O at the Σ17 (410)[001] symmetric tilt grain boundary in fcc Cu, number of solute atoms per unit GB area = 1.26 nm⁻²
functional: r2SCAN meta-GGA
remark: this method missed its lab check
solute segregation energy from its most stable site in bulk Cu to the most favourable segregation site (negative for exothermic segregation): -1.31 eV

Si (silicon) [Fd-3m], Pt on Si's site at the 90° Shockley partial, Burgers vector 1/6⟨112⟩, line along ⟨110⟩, glide plane (111), core structure: glide set, with the double-period reconstruction, one defect per 15.4 Å of line
functional: HSE06 on r2SCAN geometries
remark: the same calculation in r2SCAN missed its lab check
defect–dislocation binding energy for q = 0, positive for attraction: 1.20 eV
defect–dislocation binding energy for q = -1, positive for attraction: 1.25 eV

Fe adatom on free-standing graphene with a divacancy
functional: rev-vdW-DF2 on r2SCAN+rVV10 geometries
remark: the same calculation in r2SCAN+rVV10 missed its lab check
binding strength at the deepest site, measured from the isolated atom (positive if bound): 5.60 eV
energy at the most stable site relative to an adatom on the pristine sheet: -5.06 eV

bare Ru(0001) slab, TiCl4 adsorbed on a full inhibitor layer of (dimethylamino)trimethylsilane (bound by SiMe3(NMe2) → SiC5H14N* + ½ H2; 1.9 per nm²), less one molecule per cell,, 1.57 nm² supercell, gas pressure 10 Pa
functional: transition-state theory on optB88-vdW//r2SCAN+rVV10
remark: not checked against measurements; with estimated vibrations
log10 of the equilibrium fractional coverage of the molecular (non-dissociated) precursor state at 250 °C, ignoring its reactions: 0.0

clean RuAl(110), surface Ru atom (bonded to H, 6 Al and 4 Ru, and to C and Pt of the adsorbate; 0.2 Å above the adsorbate-free surface's top heavy atom) beside intact adsorbed Pt(MeCp)Me3, at a coverage of 1.00/nm²
functional: r2SCAN+rVV10
remark: partly dissociated, with a bond stretched by over 18%; at best metastable, as a reacted form is lower
r(Ru-H): 1.81 Å
Ru-Al bond length (min): 2.56 Å
max. Ru-Al bond distance: 2.70 Å
shortest Ru–Ru bond length: 2.93 Å
largest bond length d(Ru–Ru): 3.09 Å
substrate–adsorbate bond distance d(Ru–C): 2.30 Å

a-SiO2-coated a-InGaZnO4, Zn atom (bonded to 4 O at 1.93 to 2.06 Å; 5.5 Å into the amorphous InGaZnO4 from the interface) in a stack
functional: r2SCAN ΔSCF on HSE06 geometries
remark: atoms' shifts narrowly missed their lab check; one small model of the interface
Zn 2p binding energy shift relative to the average inside the amorphous InGaZnO4: -0.14 eV

monoclinic hafnium oxide, vacant oxygen site neighboring oxygen-site carbon, charge +1, spin 1/2, on the O site with 4 Hf at a mean 2.20 Å and the O site with 3 Hf at a mean 2.08 Å, about C1 symmetry, nucleus: O with 3 Hf at 2.05 to 2.12 Å, 4.4 Å from the atom with the most spin
functional: HSE06 hybrid DFT
remark: this charge is never the stable one
¹⁷O isotropic hyperfine coupling constant: -10.5 MHz
anisotropic part b of the ¹⁷O hyperfine interaction (A∥ = a_iso + 2b): -2.78 MHz
C_Q(¹⁷O): -1.07 MHz
asymmetry parameter of the electric-field-gradient (EFG) tensor: 0.53
integrated spin magnetization in the atom's Voronoi volume: 0.016 electrons
local s-channel spin population (PAW-sphere projection): 0.001 electrons

bcc Mo(310) surface vacancy, bigger slab supercell, 156 atomic sites, without reconstruction
functional: RPBE
remark: not checked against measurements
E^f with respect to bulk: 0.22 eV

clean (0001) face of Al2O3 in the alpha phase, surface O atom (bonded to 2 Al, and to Si of the adsorbate; 0.1 Å above the adsorbate-free surface's top heavy atom) beside the adsorbed product of the step SiMe2(NMe2)2 → SiMe2(NMe2)* + NMe2*, at a coverage of 0.73/nm²
functional: r2SCAN+rVV10
remark: the product may have lower forms
O-Al bond length (min): 1.86 Å
max. O-Al bond distance: 1.92 Å
substrate–adsorbate bond distance d(O–Si): 1.70 Å

Ni(tmeda)Cl2 adsorbed on Ni/Si-terminated NiSi(111), tmeda: tetramethylethylenediamine
functional: detailed balance with unit sticking on rev-vdW-DF2
remark: this method missed its lab check on binding energies
log10 of the rate constant for desorption in s⁻¹ at 200 °C: -5.9
log10 of the rate constant for desorption in s⁻¹ at 300 °C: -1.9
log10 of the rate constant for desorption in s⁻¹ at 400 °C: 0.8

amorphous In2O3, O atom (bonded to 3 In at 2.04 to 2.10 Å) (the 3rd highest in coupling of 3 such), defect-free, quenched sample 1
functional: LAK on r2SCAN geometries
remark: such values missed their lab check; a learned potential made the glass
electric quadrupole coupling constant C_Q of the O-17 nucleus: 3.23 MHz

cubic zinc-blende Zn0.67Mg0.33O with Ti substituted on 2.08% of the cation sites and 2.08% of the cation sites left vacant for charge compensation, cell and ions relaxed to zero stress, single Zn30Mg16TiO48 SQS cell
functional: r2SCAN+rVV10
effective coordination number of O: 3.9
average bond length of O: 1.960 Å